Computed values

According to PET-OMAD-S (machine-learned potential), PtCoOSe (R3m) has a polycrystalline shear modulus in the Voigt-Reuss-Hill approximation of 29.12 GPa, an isotropic Young's modulus in the Voigt–Reuss–Hill (VRH) scheme of 82.51 GPa, a stiffness matrix element C11 of 190.5 GPa, a stiffness matrix element C12 of 107.8 GPa, a stiffness matrix element C13 of 123.1 GPa and a stiffness matrix element C33 of 559.1 GPa.

At the PET-OMat-S (machine-learned potential) level, Nb6CN2 (P-31m) shows a polycrystalline shear modulus in the Voigt-Reuss-Hill approximation of 96.60 GPa, an isotropic Young's modulus in the Voigt–Reuss–Hill (VRH) scheme of 254.5 GPa, a stiffness matrix element C11 of 341.8 GPa, a stiffness matrix element C12 of 166.9 GPa, a stiffness matrix element C13 of 178.2 GPa and a stiffness matrix element C33 of 359.6 GPa.

At the PET-OMat-S (machine-learned potential) level, IrNiGaBi (Pmn2_1) shows a polycrystalline shear modulus in the Voigt-Reuss-Hill approximation of 40.89 GPa, an isotropic Young's modulus in the Voigt–Reuss–Hill (VRH) scheme of 110.2 GPa, a polycrystalline Poisson's ratio ν (Hill average) of 0.348, a longitudinal acoustic velocity (polycrystalline average) of 3.819 km s⁻¹, a transverse wave speed cT in a polycrystalline solid of 1.846 km s⁻¹ and a ΘD (elastic) of 234.3 K.

According to PET-OMAD-S+D3(BJ) (machine-learned potential), cubic BaTiO3 (Pm-3m) has a polycrystalline shear modulus in the Voigt-Reuss-Hill approximation of 117.6 GPa, an isotropic Young's modulus in the Voigt–Reuss–Hill (VRH) scheme of 289.0 GPa, a stiffness matrix element C11 of 316.0 GPa, a stiffness matrix element C12 of 109.0 GPa, a stiffness matrix element C44 of 128.0 GPa and a polycrystalline Poisson's ratio ν (Hill average) of 0.229. Experimentally, it has a Young's modulus of 120 GPa (cubic, ceramic, above Tc), a C11 of 214 GPa (cubic), a C12 of 140 GPa (cubic) and a C44 of 108 GPa (cubic, single crystal, paraelectric phase). Experimentally, BaTiO3 (P4mm) has a shear modulus of 38 GPa (ceramic, 298 K, about 99% dense, ultrasonic). Experimentally, BaTiO3 (tetragonal, P4mm) has a Poisson's ratio of 0.332 (polycrystal, 293 K).

According to LDA, CdZn5S2O4 (P3m1) (remark: doubtful) has a polycrystalline shear modulus in the Voigt-Reuss-Hill approximation of 32.70 GPa, an isotropic Young's modulus in the Voigt–Reuss–Hill (VRH) scheme of 89.63 GPa, a stiffness matrix element C11 of 158.0 GPa, a stiffness matrix element C12 of 87.47 GPa, a stiffness matrix element C13 of 88.92 GPa and a stiffness matrix element C33 of 195.9 GPa.

At the PBE level, Li2TaNbO6 (R3) shows a polycrystalline shear modulus in the Voigt-Reuss-Hill approximation of 67.49 GPa, an isotropic Young's modulus in the Voigt–Reuss–Hill (VRH) scheme of 168.4 GPa, an enthalpy of mixing ΔH_mix from the R3c end members LiTaO3 and LiNbO3 of 2.107 meV/atom, a polycrystalline Poisson's ratio ν (Hill average) of 0.248, a longitudinal acoustic velocity (polycrystalline average) of 5.856 km s⁻¹ and a transverse wave speed cT in a polycrystalline solid of 3.391 km s⁻¹.

At the MACE-MPA-0 (machine-learned potential) level, YAl3PN3 (Cm) shows a polycrystalline shear modulus in the Voigt-Reuss-Hill approximation of 61.02 GPa, an isotropic Young's modulus in the Voigt–Reuss–Hill (VRH) scheme of 158.9 GPa, a Γ-point frequency of the computational cell's topmost phonon branch of 635.2 cm-1, an enthalpy of mixing ΔH_mix from the Cm end members YAl3N4 and YAl3P4 of -81.65 meV/atom, a polycrystalline Poisson's ratio ν (Hill average) of 0.302 and a longitudinal acoustic velocity (polycrystalline average) of 7.760 km s⁻¹.

According to PET-OMat-S (machine-learned potential), CaZnCr4S8 (F-43m) has a polycrystalline shear modulus in the Voigt-Reuss-Hill approximation of 19.42 GPa, an isotropic Young's modulus in the Voigt–Reuss–Hill (VRH) scheme of 53.69 GPa, a Γ-point frequency of the computational cell's topmost phonon branch of 388.4 cm-1, an enthalpy of mixing ΔH_mix from the Fd-3m end members ZnCr2S4 and CaCr2S4 of 18.35 meV/atom, a polycrystalline Poisson's ratio ν (Hill average) of 0.382 and a longitudinal acoustic velocity (polycrystalline average) of 5.431 km s⁻¹.

According to PET-OMat-S (machine-learned potential), In4Sb2AsP (P-42m) has a polycrystalline shear modulus in the Voigt-Reuss-Hill approximation of 21.94 GPa, an isotropic Young's modulus in the Voigt–Reuss–Hill (VRH) scheme of 56.19 GPa, a Γ-point frequency of the computational cell's topmost phonon branch of 261.5 cm-1, an enthalpy of mixing ΔH_mix from the P-43m end members In4Sb3As and In4AsP3 of 22.95 meV/atom, a polycrystalline Poisson's ratio ν (Hill average) of 0.280 and an empirical Vickers hardness estimate of 3.313 GPa.

At the PET-MAD-S 1.6 (machine-learned potential) level, Ti2SiGe (C2/m) shows a polycrystalline shear modulus in the Voigt-Reuss-Hill approximation of 40.05 GPa and an isotropic Young's modulus in the Voigt–Reuss–Hill (VRH) scheme of 108.5 GPa.

According to PET-OMat-S (machine-learned potential), In4GaAlN6 (P3m1) has a polycrystalline shear modulus in the Voigt-Reuss-Hill approximation of 66.08 GPa, an isotropic Young's modulus in the Voigt–Reuss–Hill (VRH) scheme of 170.1 GPa, a stiffness matrix element C11 of 221.1 GPa, a stiffness matrix element C12 of 89.20 GPa, a stiffness matrix element C13 of 78.95 GPa and a stiffness matrix element C33 of 265.0 GPa.

At the PET-MAD-S 1.6 (machine-learned potential) level, Cd3HgZn2Te6 (P1) shows a polycrystalline shear modulus in the Voigt-Reuss-Hill approximation of 16.40 GPa, an isotropic Young's modulus in the Voigt–Reuss–Hill (VRH) scheme of 43.42 GPa, a Γ-point frequency of the computational cell's topmost phonon branch of 173.7 cm-1, an enthalpy of mixing ΔH_mix from the Cc end members Cd2ZnTe3 and Hg2ZnTe3 of 0.626 meV/atom, a polycrystalline Poisson's ratio ν (Hill average) of 0.324 and a longitudinal acoustic velocity (polycrystalline average) of 3.227 km s⁻¹.

At the MACE-MPA-0+D3(BJ) (machine-learned potential) level, ZrPtS2Se2 (Pm) shows a polycrystalline shear modulus in the Voigt-Reuss-Hill approximation of 21.31 GPa, an isotropic Young's modulus in the Voigt–Reuss–Hill (VRH) scheme of 55.82 GPa and a polycrystalline Poisson's ratio ν (Hill average) of 0.310.

At the EAM (force field) level, FeNi4 (C2/m) shows a polycrystalline shear modulus in the Voigt-Reuss-Hill approximation of 102.0 GPa and an isotropic Young's modulus in the Voigt–Reuss–Hill (VRH) scheme of 262.4 GPa.

At the MACE-MPA-0 (machine-learned potential) level, KNa5Au2O2 (I4/mmm) shows a polycrystalline shear modulus in the Voigt-Reuss-Hill approximation of 19.52 GPa, an isotropic Young's modulus in the Voigt–Reuss–Hill (VRH) scheme of 48.84 GPa and a Γ-point frequency of the computational cell's topmost phonon branch of 297.1 cm-1.

According to PET-MAD-S 1.6 (machine-learned potential), Li (Im-3m) has a polycrystalline shear modulus in the Voigt-Reuss-Hill approximation of 4.48 GPa, an isotropic Young's modulus in the Voigt–Reuss–Hill (VRH) scheme of 11.94 GPa, a stiffness matrix element C11 of 13.35 GPa, a stiffness matrix element C12 of 11.07 GPa, a stiffness matrix element C44 of 10.12 GPa and a polycrystalline Poisson's ratio ν (Hill average) of 0.332. In the lab, it shows a shear modulus of 4.2 GPa (β (bcc, A2)), a Young's modulus of 11.4 GPa (β (bcc, A2)), a C11 of 13.5 GPa (bcc, 298 K), a C12 of 11.4 GPa (bcc, 298 K), a C44 of 8.8 GPa (bcc, 298 K) and a Poisson's ratio of 0.359 (bcc).